formula	symmetry	case	method	remark	result
TiCo4Ir	F-43m	-	WC	-	theoretical bandgap energy 0.00 eV
tetragonal MoOCl4	I4	-	r2SCAN+rVV10	-	elastic stiffness constant C33 48.43 GPa; elastic stiffness constant C44 11.54 GPa; isotropic Poisson ratio (VRH) 0.221
rhombohedral KYS2	R-3m	at the lattice parameters of KLaS2	r²SCAN	-	bulk elastic modulus 27 GPa
rhombohedral Zr2Hf2C3N	R-3m	-	SCAN+rVV10	-	near-Fermi-level density of states (DOS, window half-width ≈ 0.2 eV) 0.137 states/eV per atom
Ti3Fe2Ag	P4/mmm	-	r²SCAN	-	volume 14.2 Å³/atom
cubic TiNi2Sb	Fm-3m	-	LDA	-	near-Fermi-level density of states (DOS, window half-width ≈ 0.2 eV) 0.560 states/eV per atom; mean magnitude of the group velocity on the Fermi surface 3.889 10⁵ m/s
cubic Li2PtH6	Fm-3m	uniaxial strain ∥ [110]: +1%	LDA	-	strain energy per atom 0.108 meV/atom; uniaxial normal stress (compression negative) 0.684 GPa
triclinic SrMg2Ti2O7	P1	-	SevenNet-0 (machine-learned potential)	-	volume 11.6 Å³/atom
orthorhombic ScB4N5	Imm2	-	GGA-PBEsol	-	extinction coefficient at 193 nm 1.443
monoclinic BaSbO3	C2/m	+2.25% strain along [001], no Poisson relaxation	r²SCAN	doubtful	harmonic mean of the directional hole effective masses 0.628 m_0
Ti4InN3	P63/mmc	-	GFN1-xTB (tight binding)	-	volume 9.7 Å³/atom
rhombohedral Mg2Hg3Zn2Te7	R3m	(10-10) in-plane biaxial strain of -2.25%	SevenNet-0+D3(BJ) (machine-learned potential)	-	volume 31.8 Å³/atom
rhombohedral TaS2	R-3m	under 6 GPa pressure	r²SCAN	-	near-Fermi-level density of states (DOS, window half-width ≈ 0.2 eV) 0.457 states/eV per atom; mean magnitude of the group velocity on the Fermi surface 5.765 10⁵ m/s
hexagonal CsLaS2	P63/mmc	-	MACE-MPA-0 (machine-learned potential)	-	bulk elastic modulus 36 GPa
cubic BaRhSi	P213	-	GGA-PBEsol	-	volume 23.9 Å³/atom
orthorhombic MnCu2	Immm	-	GGA-PBEsol	without LO-TO splitting	highest optical phonon frequency at Γ 253 cm^-1
rhombohedral Cd2Zn3Se3Te2	R3m	under 0.5 GPa pressure	HSE	-	theoretical minimum vertical band gap 0.872 eV
triclinic C8H8O2S2	P-1	-	r2SCAN+D3(BJ)	-	E_f -0.22 eV per atom
rhombohedral CoRh3P4S4	R3	-	GW (G₀W₀@r2SCAN)	-	theoretical minimum vertical band gap 2.112 eV
Ag2CoNiAl4	P4mm	-	GGA-PBEsol	-	volume 13.7 Å³/atom
tetragonal Nb8Ni	I4/mmm	-	r²SCAN	-	near-Fermi-level density of states (DOS, window half-width ≈ 0.2 eV) 0.942 states/eV per atom
monoclinic As3N5	C2/c	under 15 GPa pressure	r²SCAN	-	harmonic mean of the directional hole effective masses 0.880 m_0
tetragonal BaZnCd6	P4/mmm	(110) in-plane biaxial strain of +2%	LDA	-	near-Fermi-level density of states (DOS, window half-width ≈ 0.2 eV) 0.482 states/eV per atom; strain energy per atom 4.574 meV/atom; mean biaxial stress (tension positive) 1.575 GPa
Hf3TiS8	-	free-standing 2D crystal, -3% in-plane biaxial strain	HSE	-	E_vac − E_VBM 6.57 eV